crystal & case & theory & remark & result \\
\hline
amorphous indium-zinc oxide (2:1 In:Zn) & O atom (bonded to 4 In at 2.12 to 2.21 Å), undefected host, quenched structure no. 3 & HSE06 on r2SCAN geometries & such values missed their lab check; a learned potential made the glass & ¹⁷O NMR quadrupolar coupling parameter C_Q 1.84 MHz \\
amorphous gallium-zinc oxide (2:1 Ga:Zn) & O atom (bonded to 3 Ga; 2.82 Å from the defect) at an O vacancy holding one H (charge -1; as H on metal; the missing O was bonded to 2 Ga and 1 Zn; nearest metals Ga at 1.6 Å, Zn at 1.8 Å, Ga at 3.1 Å, Zn at 3.4 Å and Ga at 3.5 Å) & HSE06 on r2SCAN geometries & such values missed their lab check; a learned potential made the glass; metals trap two of the electrons & ¹⁷O NMR quadrupolar coupling parameter C_Q 4.88 MHz \\
amorphous mixed oxide of indium, gallium and zinc in the atomic proportions 1:2:1 & O atom (bonded to 3 Ga and 1 Zn; 2.91 Å from the defect) at interstitial H (charge -1; as H on metal; nearest metals Ga at 1.5 Å, Ga at 2.6 Å, Ga at 2.8 Å, Ga at 3.4 Å and Zn at 3.4 Å) & HSE06 on r2SCAN geometries & such values missed their lab check; a learned potential made the glass; usually not the lowest form at this charge; includes a lasting rearrangement of the glass & ¹⁷O NMR quadrupolar coupling parameter C_Q 3.16 MHz \\
amorphous In-Ga-Zn oxide (In:Ga:Zn = 1:3:6) & O atom (bonded to 2 In and 1 Ga at 1.84 to 2.16 Å), defect-free, quenched sample 5 & r²SCAN & such values missed their lab check; a learned potential made the glass & ¹⁷O NMR quadrupolar coupling parameter C_Q 2.90 MHz; electric field gradient asymmetry parameter 0.68 \\
amorphous mixed oxide of indium, gallium and zinc in the atomic proportions 1:4:1 & O atom (bonded to 1 In and 2 Ga at 1.83 to 2.24 Å), undefected host, quenched structure no. 5 & HSE06 on r2SCAN geometries & such values missed their lab check; a learned potential made the glass & ¹⁷O NMR quadrupolar coupling parameter C_Q 5.98 MHz \\
amorphous indium-gallium oxide (1:5 In:Ga) & O atom (bonded to 3 Ga at 1.84 to 1.97 Å), undefected host, quenched structure no. 3 & HSE06 on r2SCAN geometries & such values missed their lab check; a learned potential made the glass & ¹⁷O NMR quadrupolar coupling parameter C_Q 5.46 MHz \\
amorphous indium-gallium oxide (1:2 In:Ga) & O atom (bonded to 2 Ga; 3.53 Å from the defect) at an O vacancy holding one H (charge +1; as H on metal; the missing O was bonded to 2 In and 1 Ga; nearest metals Ga at 1.7 Å, In at 2.1 Å, In at 2.3 Å, Ga at 3.4 Å and Ga at 3.5 Å) & LAK on r2SCAN geometries & such values missed their lab check; a learned potential made the glass; the sign means little, as η is near 1 & ¹⁷O NMR quadrupolar coupling parameter C_Q -4.75 MHz \\
amorphous mixed oxide of indium, gallium and zinc in the atomic proportions 2:1:3 & O atom (bonded to 1 Ga and 2 Zn; 2.86 Å from the defect) at an O vacancy holding two H (charge 0; as two H on metals; the missing O was bonded to 1 Ga and 3 Zn; nearest metals Zn at 1.9 Å, Zn at 2.0 Å, Zn at 2.5 Å, Ga at 3.2 Å and Zn at 3.3 Å) & r²SCAN & such values missed their lab check; a learned potential made the glass & ¹⁷O NMR quadrupolar coupling parameter C_Q 4.88 MHz; electric field gradient asymmetry parameter 0.39 \\
amorphous indium-gallium oxide (3:1 In:Ga) & O atom (bonded to 2 In and 1 Ga; 3.59 Å from the defect) at an O vacancy with one H 2.3 Å away (charge -1; as H on metal; the missing O was bonded to 3 In; the metals nearest to the vacant site are In at 1.3 Å, In at 2.0 Å, In at 2.5 Å, In at 3.7 Å and In at 3.8 Å) & r²SCAN & such values missed their lab check; a learned potential made the glass; the structure isn't a minimum in HSE06; it may ionize in a larger cell; metals trap two of the electrons, and in HSE06 such forms are almost never as stable as charge +1 & ¹⁷O NMR quadrupolar coupling parameter C_Q 6.05 MHz; electric field gradient asymmetry parameter 0.43 \\
amorphous mixed oxide of indium, gallium and zinc in the atomic proportions 5:1:6 & O atom (bonded to 1 In and 3 Zn; 3.56 Å from the defect) (the lower in coupling of 2 such) at interstitial H (charge -1; as a hydroxyl; nearest metals Zn at 2.3 Å, Zn at 2.6 Å, In at 2.7 Å, In at 2.9 Å and In at 2.9 Å) & HSE06 on r2SCAN geometries & such values missed their lab check; a learned potential made the glass; it may ionize in a larger cell; metals trap two of the electrons, and in HSE06 such forms are almost never as stable as charge +1; includes a lasting rearrangement of the glass & ¹⁷O NMR quadrupolar coupling parameter C_Q -2.03 MHz \\
amorphous mixed oxide of indium, gallium and zinc in the atomic proportions 2:3:1 & O atom (bonded to 2 In, 1 Ga and 1 Zn; 3.10 Å from the defect) at an O vacancy (charge +2; the missing O was bonded to 2 In and 2 Ga; nearest metals Ga at 2.4 Å, In at 2.5 Å, Ga at 2.6 Å, In at 2.9 Å and In at 3.6 Å) & LAK on r2SCAN geometries & such values missed their lab check; a learned potential made the glass & ¹⁷O NMR quadrupolar coupling parameter C_Q -2.58 MHz \\
amorphous indium-gallium oxide (1:1 In:Ga) & O atom (bonded to 1 In and 2 Ga; 3.07 Å from the defect) at an O vacancy (charge +2; the missing O was bonded to 3 In and 1 Ga; nearest metals In at 2.0 Å, In at 2.1 Å, Ga at 2.3 Å, In at 2.5 Å and Ga at 3.3 Å) & HSE06 on r2SCAN geometries & such values missed their lab check; a learned potential made the glass; the sign means little, as η is near 1 & ¹⁷O NMR quadrupolar coupling parameter C_Q 3.96 MHz \\
amorphous In-Ga-Zn oxide (In:Ga:Zn = 5:1:3) & O atom (bonded to 3 In and 1 Zn; to 4 In and 1 Zn without the defect; 2.68 Å from the defect) at interstitial H (charge -1; as H on metal; nearest metals In at 1.8 Å, In at 2.0 Å, Zn at 2.5 Å, Zn at 2.7 Å and In at 2.9 Å) & r²SCAN & such values missed their lab check; a learned potential made the glass; usually not the lowest form at this charge & ¹⁷O NMR quadrupolar coupling parameter C_Q 3.35 MHz; electric field gradient asymmetry parameter 0.65 \\
amorphous mixed oxide of indium, gallium and zinc in the atomic proportions 3:2:1 & O atom (bonded to 3 In; 3.34 Å from the defect) at interstitial H (charge +1; as a hydroxyl; nearest metals Ga at 2.5 Å, In at 2.7 Å, Zn at 2.8 Å, Ga at 3.1 Å and In at 3.1 Å) & r²SCAN & such values missed their lab check; a learned potential made the glass; includes a lasting rearrangement of the glass & ¹⁷O NMR quadrupolar coupling parameter C_Q 3.65 MHz; electric field gradient asymmetry parameter 0.64 \\
amorphous In-Zn oxide (In:Zn = 1:3) & O atom (bonded to 3 Zn at 1.87 to 1.91 Å), defect-free, quenched sample 7 & r²SCAN & such values missed their lab check; a learned potential made the glass & ¹⁷O NMR quadrupolar coupling parameter C_Q 4.28 MHz; electric field gradient asymmetry parameter 0.49 \\
amorphous gallium-zinc oxide (1:5 Ga:Zn) & O atom (bonded to 4 Zn; to 3 Zn without the defect; 3.62 Å from the defect) at interstitial H (charge -1; as a hydroxyl; nearest metals Zn at 2.4 Å, Zn at 2.6 Å, Zn at 2.7 Å, Zn at 2.7 Å and Zn at 2.7 Å) & LAK on r2SCAN geometries & such values missed their lab check; a learned potential made the glass; metals trap two of the electrons, and in HSE06 such forms are almost never as stable as charge +1; includes a lasting rearrangement of the glass & ¹⁷O NMR quadrupolar coupling parameter C_Q 1.47 MHz \\
amorphous indium-gallium oxide (2:1 In:Ga) & O atom (bonded to 1 In and 2 Ga at 1.83 to 2.21 Å), undefected host, quenched structure no. 4 & HSE06 on r2SCAN geometries & such values missed their lab check; a learned potential made the glass & ¹⁷O NMR quadrupolar coupling parameter C_Q 5.18 MHz \\
amorphous mixed oxide of indium, gallium and zinc in the atomic proportions 4:2:3 & O atom (bonded to 2 In and 2 Zn; 3.38 Å from the defect) at an O vacancy with one H 3.4 Å away (charge -1; as H on metal; the missing O was bonded to 1 In, 1 Ga and 2 Zn; the metals nearest to the vacant site are In at 1.4 Å, In at 2.1 Å, In at 2.1 Å, Zn at 3.0 Å and Ga at 3.4 Å) & HSE06 on r2SCAN geometries & such values missed their lab check; a learned potential made the glass; metals trap two of the electrons, and in HSE06 such forms are almost never as stable as charge +1 & ¹⁷O NMR quadrupolar coupling parameter C_Q -1.96 MHz \\
amorphous indium-zinc oxide (5:1 In:Zn) & O atom (neighbours In at 2.12 Å (which has 5 O), In at 2.13 Å (5 O), Zn at 2.21 Å (5 O), In at 2.36 Å (6 O); 2.03 Å from the defect) at an O vacancy holding one H (charge +1; as H on metal; the missing O was bonded to 4 In; nearest metals In at 2.0 Å, In at 2.3 Å, In at 2.5 Å, In at 2.9 Å and Zn at 3.4 Å) & LAK on r2SCAN geometries & such values missed their lab check; a learned potential made the glass & ¹⁷O NMR quadrupolar coupling parameter C_Q 3.06 MHz; electric field gradient asymmetry parameter 0.85 \\
amorphous In-Zn oxide (In:Zn = 1:2) & O atom (bonded to 3 In and 1 Zn; 3.40 Å from the defect) at an O vacancy with two H 4.3 Å away (charge 0; as two H on metals; the missing O was bonded to 4 In; the metals nearest to the vacant site are In at 2.2 Å, In at 2.7 Å, In at 2.7 Å, In at 2.9 Å and Zn at 3.0 Å) & HSE06 on r2SCAN geometries & such values missed their lab check; a learned potential made the glass; includes a lasting rearrangement of the glass & ¹⁷O NMR quadrupolar coupling parameter C_Q 2.36 MHz \\
amorphous mixed oxide of indium, gallium and zinc in the atomic proportions 10:1:1 & O atom (bonded to 3 In and 1 Zn; 2.43 Å from the defect) at interstitial H (charge -1; as a hydroxyl; nearest metals In at 2.3 Å, Zn at 2.4 Å, In at 2.5 Å, In at 2.7 Å and In at 2.9 Å) & HSE06 on r2SCAN geometries & such values missed their lab check; a learned potential made the glass; it may ionize in a larger cell; metals trap two of the electrons, and in HSE06 such forms are almost never as stable as charge +1; includes a lasting rearrangement of the glass & ¹⁷O NMR quadrupolar coupling parameter C_Q 3.24 MHz \\
InGaZnO$_4$ quenched into the amorphous state at 270 K ps⁻¹ & O atom (bonded to 1 In and 2 Ga; 3.38 Å from the defect) at an O vacancy with one H 2.1 Å away (charge -1; as H on metal; the missing O was bonded to 1 Ga and 3 Zn; the metals nearest to the vacant site are Ga at 1.7 Å, Zn at 1.8 Å, Zn at 2.0 Å, Zn at 2.6 Å and Zn at 2.7 Å) & LAK on r2SCAN geometries & such values missed their lab check; a learned potential made the glass; it may ionize in a larger cell; metals trap two of the electrons, and in HSE06 such forms are almost never as stable as charge +1; includes a lasting rearrangement of the glass & ¹⁷O NMR quadrupolar coupling parameter C_Q 4.89 MHz \\
amorphous Ga2O3 & O atom (bonded to 3 Ga; 3.82 Å from the defect) at an O vacancy (charge 0; the missing O was bonded to 3 Ga; nearest metals Ga at 1.6 Å, Ga at 1.6 Å, Ga at 2.7 Å, Ga at 3.1 Å and Ga at 3.6 Å) & HSE06 on r2SCAN geometries & such values missed their lab check; a learned potential made the glass & ¹⁷O NMR quadrupolar coupling parameter C_Q 6.61 MHz \\
In$_2$O$_3$ in the amorphous phase & O atom (of a hydroxyl; neighbours In at 2.19 Å (which has 6 O), In at 2.32 Å (6 O), In at 2.43 Å (7 O); H at 0.976 Å; 0.98 Å from the defect) at interstitial H (charge +1; as a hydroxyl; nearest metals In at 2.4 Å, In at 2.7 Å, In at 2.7 Å, In at 2.8 Å and In at 2.8 Å) & HSE06 on r2SCAN geometries & such values missed their lab check; a learned potential made the glass & ¹⁷O NMR quadrupolar coupling parameter C_Q -5.27 MHz; electric field gradient asymmetry parameter 0.69 \\